Compound  System  Theory  Remark  Frozen-atom removal energy (to take neutral OH far away with every atom frozen) [eV]
rearranged form of amorphous HfO2 with F, then modified (added HF: 3.3 per nm²)  recoil ejection of OH from the surface, kick along the outward normal to the group OH as a whole, which has 3 O-Hf bonds to the surface and whose O lies 3.07 Å below the highest atom, 1.19 nm² cell at 0 K  HSE06 on r²SCAN geometries  not checked against measurements; a learned potential made the glass  6.54